DFT results

- orthorhombic CrFeTe$_{2}$ (No. 44): PET-OMat-S (machine-learned potential) (remark: without LO-TO splitting) highest-frequency Γ mode without LO–TO splitting 210 1/cm
- rhombohedral ordered ZnSe$_{0.4}$Te$_{0.6}$ (No. 160): DFT (PBE) (remark: without LO-TO splitting) highest-frequency Γ mode without LO–TO splitting 214 1/cm
- tetragonal Au$_{3}$CuIn$_{2}$ (No. 99): SevenNet-0 (machine-learned potential) (remark: without LO-TO splitting) highest-frequency Γ mode without LO–TO splitting 148 1/cm
- monoclinic ordered Pd$_{2}$Ge$_{0.5}$Si$_{0.5}$ (No. 12): PET-OMAD-S (machine-learned potential) (remark: doubtful; without LO-TO splitting) highest-frequency Γ mode without LO–TO splitting 342 1/cm
- monoclinic TiTa$_{2}$Nb$_{2}$N$_{5}$ (No. 12): MACE-MPA-0 (machine-learned potential) (remark: without LO-TO splitting) highest-frequency Γ mode without LO–TO splitting 559 1/cm
- LaBiO2I2 (P4mm): r²SCAN+rVV10 (remark: without LO-TO splitting) highest-frequency Γ mode without LO–TO splitting 453 1/cm
- monoclinic Cs$_{2}$HfS$_{3}$ (No. 11): DFT (PBEsol) (remark: without LO-TO splitting) highest-frequency Γ mode without LO–TO splitting 350 1/cm
- monoclinic ordered Hf$_{0.8}$Zr$_{0.2}$S$_{2}$ (No. 12): SevenNet-0+D3(BJ) (machine-learned potential) (remark: without LO-TO splitting) highest-frequency Γ mode without LO–TO splitting 339 1/cm
- tetragonal ordered Cs$_{0.5}$K$_{0.5}$F (No. 123): DFT (PBEsol) (remark: without LO-TO splitting) highest-frequency Γ mode without LO–TO splitting 202 1/cm
- rhombohedral Bi$_{4}$Te$_{2}$Se (No. 166): DFT (PBEsol) (remark: without LO-TO splitting) highest-frequency Γ mode without LO–TO splitting 139 1/cm
- rhombohedral ScZnAlO$_{4}$ (No. 160): rigid-ion Morse (force field) (remark: without LO-TO splitting) highest-frequency Γ mode without LO–TO splitting 1052 1/cm
- monoclinic HfSnS$_{2}$Se$_{2}$ (No. 6): MACE-MPA-0+D3(BJ) (machine-learned potential) (remark: without LO-TO splitting) highest-frequency Γ mode without LO–TO splitting 302 1/cm
- Ni2GeSi (P21/m): SevenNet-0 (machine-learned potential) (remark: without LO-TO splitting) highest-frequency Γ mode without LO–TO splitting 338 1/cm
- hexagonal Hf$_{2}$N$_{2}$S (No. 194): DFT (PBE) (remark: without LO-TO splitting) highest-frequency Γ mode without LO–TO splitting 620 1/cm
- orthorhombic TiSiO$_{4}$ (No. 65): rigid-ion Morse (force field) (remark: without LO-TO splitting) highest-frequency Γ mode without LO–TO splitting 953 1/cm
- In2Ga2AlAs5 (R3m): DFT (PBE) (remark: without LO-TO splitting) highest-frequency Γ mode without LO–TO splitting 349 1/cm